First-principles data

DFT (PBEsol) gives Bi1 Ca2 O1 Sb1 Sr2 [#107] a lowest optical phonon frequency at Γ (imaginary shown as negative) of 63.17 cm^-1.